Computed values

tetragonal Zr₂TcTl in P4/mmm by DFT-r2SCAN => shear modulus 53 GPa, E 140 GPa